First-principles data

| Formula | Space group | System | Functional | Remark | Result |
|---|---|---|---|---|---|
| Cs2AgSiBr5Cl | #107 | - | HSE06 | doubtful: this method may have relaxed the cell to another structure than the given one | density of states within about 0.2 eV of the Fermi level 0.165 states/eV per atom; shear modulus (Hill average) 6.80 GPa; Young's modulus (Hill average) 17.60 GPa; elastic constant C11 39.87 GPa; elastic constant C12 18.19 GPa; elastic constant C13 12.63 GPa |
| Ti3Nb3Pd2 | #155 | - | MS0 | - | density of states within about 0.2 eV of the Fermi level 0.712 states/eV per atom |
| Cu7Ag | Fm-3m | - | PBEsol | - | density of states within about 0.2 eV of the Fermi level 0.318 states/eV per atom |
| Pb2MgSn2Se5 | R-3m | on the lattice of Pb2MgSn2S5 | TPSS | - | density of states within about 0.2 eV of the Fermi level 0.049 states/eV per atom |